Computed values

| formula | space group | system | functional | formation energy [eV per atom] | experiment |
|---|---|---|---|---|---|
| MgTiNb₂O₈ | #3 | without spin polarization | DFT-r2SCAN | -3.1 | - |
| PdPtSi | #189 | - | DFT-r2SCAN | -0.7 | - |
| Hf₄TaCuSn₃ | #162 | - | DFT-r2SCAN | -0.4 | - |
| Ti6O11 | P1 | - | r²SCAN+U | -3.3 | Ti6O11 (P-1): formation enthalpy = -5248.1 kJ/mol (298 K) |
| RbBa₃O₂ | #63 | - | DFT-r2SCAN | -1.8 | - |
| ZnBeSi2N4 | I-4 | - | DFT-r2SCAN | -1.1 | - |
| La₂NiTiO₆ | #2 | - | DFT-r2SCAN | -3.2 | - |
| NaLiYScSeS3 | R-3m | - | DFT-r2SCAN | -2.0 | - |
| MgSb₃ | #229 | - | r²SCAN+rVV10 | -0.1 | - |
| V₅Ge₃ | #193 | without spin polarization | DFT-r2SCAN | -0.3 | V5Ge3 (tetragonal, I4/mcm): formation enthalpy = -0.4299 eV/atom (298 K) |
| V2O5 | P21/m | - | r²SCAN+U+rVV10 | -2.2 | V2O5 (Pmmn): formation enthalpy = -370.6 kcal/mol (298.15 K) |
| Mg₃Zr₄N₇ | #65 | - | DFT-PBEsol | -1.6 | - |
| ScWOF₅ | #87 | - | r²SCAN+U | -3.3 | - |
| Cr₂SiTe₄ | #227 | - | DFT-r2SCAN | -0.2 | - |
| TaOCl₃ | #136 | - | r²SCAN+rVV10 | -2.1 | TaOCl3 (phase not stated): formation enthalpy = -1.85 eV/atom (298 K) |
| LiAl₃SnSb₂ | #44 | - | HSEsol | -0.2 | - |